Simulation summary

Task: estimate the DFT-PBEsol result for CdMgCa4P2As2 (Cm).
Answer: directionally averaged hole effective mass (harmonic mean) 0.540 mₑ